crystal; symmetry; case; method; minimum optical phonon frequency ω_min at the Γ point (imaginary modes negative) [cm-1]
CdI2-type silicon disulfide; -; ε_biax = +3% in the (0001) plane, all other strains zero; rVV10; 215.4
hexagonal As1 Pt2 Te1; P-6m2, No. 187; -; DFT-PBEsol; 43.07
tetragonal Cu1 Fe2 V1; I-4m2, No. 119; lattice parameters set to VCuPd2 values; MACE-MPA-0 (machine-learned potential); 103.0
TlCl2Br; Cm; at 3 GPa; r²SCAN+D3(BJ); 34.31